First-principles data

Al2Ga4SbPAs4 (space group Cm) by MACE-MPA-0 (machine-learned potential) => G_Hill 32.94 GPa, polycrystalline Young's modulus (Hill) 84.89 GPa, VRH Poisson's ratio 0.289, H_V (empirical estimate) 4.973 GPa, polycrystalline P-wave velocity 4.947 km s⁻¹, isotropic aggregate V_S 2.696 km s⁻¹
Mo3Pd (space group Pm-3n) by SevenNet-0 (machine-learned potential) => G_Hill 50.18 GPa, polycrystalline Young's modulus (Hill) 141.3 GPa, C11 440.6 GPa, C12 164.6 GPa, C44 21.39 GPa, VRH Poisson's ratio 0.408
Ag4Al5 (space group P-1) by EAM (force field) => G_Hill 29.34 GPa, polycrystalline Young's modulus (Hill) 80.52 GPa, VRH Poisson's ratio 0.372, polycrystalline P-wave velocity 4.799 km s⁻¹, isotropic aggregate V_S 2.165 km s⁻¹, Debye temperature (elastic) 284.4 K
ScGaGe (space group Cmcm) by PET-OMat-S (machine-learned potential) => G_Hill 35.72 GPa, polycrystalline Young's modulus (Hill) 92.49 GPa, VRH Poisson's ratio 0.295, polycrystalline P-wave velocity 4.690 km s⁻¹, isotropic aggregate V_S 2.531 km s⁻¹, Debye temperature (elastic) 317.5 K